Calculated properties

NiCoTi (Imma, No. 74) | PBEsol (remark: doubtful: the cell and its end members may not have kept one structure) | ΔH_mix relative to TiCo2 (Fd-3m) and TiNi2 (Fd-3m): 12.23 meV per atom